Computed values

Within PBEsol, O1 Sc6 Zn2 (space group Fm-3m) is found to have a near-Fermi-level density of states (DOS, window half-width ≈ 0.2 eV) of 0.795 states/eV per atom, a G_Hill of 55.37 GPa, a Hill-averaged Young's modulus of 135.7 GPa, an elastic tensor component C11 of 142.6 GPa, an elastic tensor component C12 of 52.38 GPa and an elastic tensor component C44 of 63.53 GPa. As3 P1 Si1 Sn1 Zn2 (space group P1) was studied in r²SCAN, where its E_form equals -0.28 eV per atom. Within WC+SOC, B1 Ga2 P3 (space group P3m1) is found to have a CBM effective mass of 0.38 m_0. Within MACE-MPA-0 (machine-learned potential), As2 Mg2 O8 Sr1 (space group R-3) is found to have a bulk modulus K of 60 GPa.